DFT results

[hybrid DFT (HSE06)] intermetallic ScPtAu (space group I4mm), neutral Au-site vacancy, supercell size: 27 atoms: density of states within about 0.4 eV of the Fermi energy = 0.410 states/eV per atom
[SevenNet-0 (machine-learned potential)] thallium(I) iodate (space group R3m), neutral Tl-site vacancy, 45-atom supercell, referenced to the pure elements: energy of formation = 2.07 eV
[DFT-PBEsol] La4Fe4Si5Ge3 (space group Cm): density of states within about 0.4 eV of the Fermi energy = 0.577 states/eV per atom, mixing energy relative to LaFeSi2 and LaFeGe2 in the P21/m structure = -13.24 meV per atom
[DFT (r2SCAN)] intermetallic AuCuZn2 (space group Pmmn), (100) facet, thickness t = 8.8 Å: mean distance to the closest neighbouring atom = 2.633 Å, film thickness t from the outermost nuclear positions = 6.834 Å, separation of the closest pair of atoms = 2.613 Å
[DFT-PBEsol] YScPt (space group P-62m), (10-10) surface, 12.2 Å film: density of states within about 0.2 eV of the Fermi energy = 1.242 states/eV per atom
[DFT-PBEsol] intermetallic Fe4RhPd4 (space group I4/mmm): density of states within about 0.4 eV of the Fermi energy = 1.029 states/eV per atom, spin polarization near EF = -42.37 %, highest spin moment of any atom = 2.974 μB
[DFT (r2SCAN)] NbW3Se4Te4 (space group P3m1), Ga substituting for W (site 2 of 3), 1 in 9: density of states within about 0.4 eV of the Fermi energy = 0.393 states/eV per atom
[hybrid DFT (HSE06)] intermetallic Pt5Sn (space group C2/m), (100) facet, thickness t = 8.3 Å (remark: doubtful: it includes the strain energy of another functional's geometry): γ_surf = 1.82 J m-2
[DFT-PBEsol] Sr2LaFeO6 (space group Fm-3m) (remark: not the ground state): elastic stiffness coefficient c11 = 265.1 GPa, elastic stiffness coefficient c12 = 77.34 GPa, highest spin moment of any atom = 2.408 μB
[DFT (r2SCAN)] YCoAl5 (space group P4/mmm): enthalpy of formation = -0.46 eV/atom
[DFT (r2SCAN)] Ga2NP (space group Cm), neutral Ga-site vacancy (site 1 of 4), supercell size: 32 atoms: average outward displacement of the defect's nearest neighbors = 0.105 Å, maximum atomic displacement in the host lattice = 0.790 Å
[DFT (r2SCAN)] lautite (CuAsS) (space group Pnma), (110) surface, 3.6 Å film (remark: doubtful: it includes the strain energy of another functional's geometry): γ_surf = 0.55 J m-2